Simulation summary

Formula; Case; Theory; Remark; Nuclear quadrupole coupling constant C_Q of ¹⁷O [MHz]; η (EFG)
InGaZnO4 (amorphous, low density, 5.24 g/cm³); "O atom (bonded to 1 In, 2 Ga and 1 Zn; 3.07 Å from the defect) at interstitial H (charge -1; as a hydroxyl; nearest metals Zn at 2.5 Å, In at 2.7 Å, In at 2.9 Å, Zn at 3.0 Å and In at 3.4 Å)"; DFT (r2SCAN); "such values missed their lab check; a learned potential made the glass; the structure isn't a minimum in HSE06; it may ionize in a larger cell; metals trap two of the electrons, and in HSE06 such forms are almost never as stable as charge +1; the sign means little, as η is near 1"; 2.95; 0.96